DFT results

According to r²SCAN, F on O's site next to Zr on Sc's site in cubic Sc2O3 [Ia-3] (charge -2, on the Sc site with 6 O at 2.08 to 2.16 Å) (remark: such values missed their lab check, which had only other elements) has an initial-state Sc 2p ΔBE referenced to the defect-free host (1 atom, distance to defect center 2.7 Å, algebraic minimum over 2 nonequivalent sites at that distance) of -0.86 eV, an initial-state chemical shift of the scandium 2p binding energy, referenced to the perfect lattice, for the atom with the higher value of 2 distinct kinds lying 2.7 Å from the centre of the defect of -0.13 eV, a Sc 2p initial-state CLS (binding-energy scale, perfect-crystal reference) of one atom at a distance of 3.1 Å from the defect centre of -0.06 eV, a Sc 2p initial-state CLS (binding-energy scale, perfect-crystal reference) of one atom at a distance of 3.6 Å from the defect centre of -1.04 eV, a Sc 2p initial-state CLS (binding-energy scale, perfect-crystal reference) of one atom at a distance of 3.8 Å from the defect centre of -0.62 eV and a Sc 2p initial-state CLS (binding-energy scale, perfect-crystal reference) of one atom at a distance of 4.2 Å from the defect centre of -0.76 eV.